First-principles data

Compound & Symmetry & Case & Theory & Result \\
\hline
Ge2ScSbTe5 & R3m & - & rev-vdW-DF2 & G$_H$ 15.07 GPa; VRH Young's modulus 38.83 GPa; second-order elastic constant C$_{11}$ 66.44 GPa; second-order elastic constant C$_{12}$ 23.52 GPa; second-order elastic constant C$_{13}$ 17.32 GPa; second-order elastic constant C$_{33}$ 38.13 GPa \\
Zr$_3$SiO$_8$ & P2/m & keeping the Ti$_3$SiO$_8$ lattice & PBEsol & mean nearest-neighbor separation 1.887 Å; mean bond length between the Zr site and its 6 nearest neighbours 2.016 Å \\